PtPd5V2 [I4/mmm] | rev-vdW-DF2 (remark: doubtful: it includes the strain energy of another functional's geometry) | energy of mixing from VPt3 and VPd3 in the Pm-3m structure: -11.01 meV/atom